formula & case & method & remark & result \\
\hline
the gas-phase ion-pair formation e⁻ + SnHBr → SnH⁺ + Br⁻ + e⁻ & - & B2GP-PLYP-D3(BJ)//ωB97X-D3(BJ) & not checked against measurements & thermodynamic energy threshold E$_{thr}$ at 0 K 7.36 eV \\
gas-phase DEA reaction WCl$_{4}$(OH) + e⁻ → WCl$_{3}$(OH) + Cl⁻ & - & B2GP-PLYP-D3(BJ)//ωB97X-D3(BJ) & not checked against measurements & thermodynamic energy threshold E$_{thr}$ at 0 K -0.22 eV \\
SiF adsorbate layer on the Si termination of HfSi(210) (axis convention b < c < a) & cell cross-section 1.07 nm^2 & r2SCAN+rVV10//rev-vdW-DF2 & not checked against measurements; lies above a mixture of thinner and denser layers in rev-vdW-DF2 & average formation energy per adsorbate at a coverage of 1.9 nm⁻², relative to gas-phase HF, SiH$_{4}$ and H$_{2}$ -1.39 eV; average formation energy per adsorbate at a coverage of 5.6 nm⁻², relative to gas-phase HF, SiH$_{4}$ and H$_{2}$ -1.46 eV \\
substitutional N on the O site in amorphous In-Ga-O (In:Ga = 1:1) & at an O position whose bonds measured 1.88 and 1.90 Å to Ga and 2.18 Å to In before the defect was introduced & DD-PBE0 & a learned potential made the glass; not checked against measurements, and a related check on crystals missed; one site in one model; may include the glass's own relaxation & (+/-) CTL below the CBM 1.02 eV; (+/-) CTL above the VBM 2.50 eV \\